When ordered Sn0.8Ge0.2Te (100) [No. 79] (t_film = 14.7 Å) is calculated with HSEsol (remark: doubtful: the k-mesh, or the interpolation on it, may be too coarse), the computed bandgap energy is 0.9 eV.

We ran r2SCAN on MoN4Ta3 [No. 10] and found that its a-axis length is 4.985 Å, its cell parameter along the b axis is 2.906 Å and its unit cell dimension c is 5.826 Å.

When the (101) surface of Ti4GeSi [P4/mcc] (9.6 Å film) is calculated with PBEsol, the work function is 3.7 eV.

We ran r2SCAN+rVV10 on a Se substitutional on O (Se_O) (site 3 of 4) in Bi5Fe2O12 [No. 2] (substitution level 1/24) (remark: not the ground state) and found that its net spin magnetic moment per cell is 14 Bohr magnetons.

We ran HSE06 on FrHO [Cmc21] and found that its bulk elastic modulus is 8 GPa.

When ordered Sn0.25Si0.75O2 [No. 143] is calculated with SevenNet-0 (machine-learned potential) (remark: doubtful: the cell and its end members may not have kept one structure), the mixing enthalpy with respect to P6322 SiO2 and P6322 SnO2 is 4.704 meV/atom.

When a Sb substitutional on Mo (Sb_Mo) in Mo2S8TaTi [No. 187] (substitution level 1/6) is calculated with rVV10, the a-axis length is 3.346 Å, the unit cell dimension c is 24.48 Å, the doped-site bond distance d_avg, averaged over the 6 nearest neighbours is 2.672 Å and the lattice volume change on a per-atom basis is 3.094 %.

When a Cu substitutional on Hg (Cu_Hg) in Hg2S3Zn [No. 5] (substitution level 1/8) is calculated with PBEsol (remark: doubtful: the moment doesn't fit the electron count, so bands are partly filled on this k-mesh), the net spin magnetic moment per cell is 0.656 Bohr magnetons and the largest on-site spin moment is 0.192 Bohr magnetons.